Calculated properties

compound; system; method; remark; pre-reaction complex (PRC) formation energy from the free gas molecule and the empty glass host [eV]
amorphous SiCN:H with a hydrogen content of 39 at.% (simulation cell Si36N22C28H54); reaction Si-C + HCl → Si-Cl + H-C of one molecule with one Si-C bond, at one 1.89 Å bond picked for a low transition state and for a low product, with the attacked Si bonded to 1 H, 1 N and 2 C, and the leaving C to 1 H and 3 Si at angles of 90°, 110° and 146° to the bond; r2SCAN on r2SCAN+rVV10 geometries; "not checked against measurements; the glass is a bond-switching model"; -0.22